Simulation summary

| compound | space group | theory | remark | structural energy difference relative to the Pcca form [meV atom⁻¹] |
|---|---|---|---|---|
| lithium hydrosulfide (LiHS) | Pmc2₁ | PBEsol+D3(BJ) | doubtful: it includes the strain energy of another functional's geometry | -0.030 |